DFT results

At the r2SCAN level, Ti<sub>2</sub>LaLiO<sub>6</sub> (Pmmm) (element: Li) shows a V<sub>avg</sub> for Li intercalation of 0.98 V.
At the a test of r2SCAN+rVV10's magnetic order (no splitting calculated) level, MnCuRbF<sub>6</sub> (C2/c) shows an average altermagnetic splitting ⟨ΔE⟩ from HSE06 of 0.000 eV.